DFT results

vacancy-compensated Eu-doped Pca2₁ ZrO2, Eu on 6.25% of cation sites and vacancies on 1.56% of O sites, stress-free, one Zr30Eu2O63 SQS, monodomain, 1 = long axis, 3 = polarization direction with fluorite as the nonpolar reference by HSE06 hybrid DFT (remark: not checked against measurements) → piezoelectric charge constant d33 -0.7 pm/V, piezoelectric charge constant d31 -1.7 pm/V, piezoelectric charge constant d32 -3.0 pm/V, piezoelectric charge constant d15 -1.3 pm/V, piezoelectric charge constant d24 10.2 pm/V, d33,f with in-plane substrate clamping, along c -2.12 pm/V
HfO2 (polar orthorhombic, No. 29) doped with Y and W on 6.25% and 3.12% of the cation sites respectively, stress-free, one Hf29Y2WO64 SQS, monodomain, 1 = long axis, 3 = polarization direction with fluorite as the nonpolar reference by r2SCAN+rVV10 (remark: not checked against measurements) → piezoelectric charge constant d33 -2.2 pm/V, piezoelectric charge constant d31 -3.1 pm/V, piezoelectric charge constant d32 -1.9 pm/V, piezoelectric charge constant d15 -2.5 pm/V, piezoelectric charge constant d24 6.9 pm/V, d33,f with in-plane substrate clamping, along c -3.73 pm/V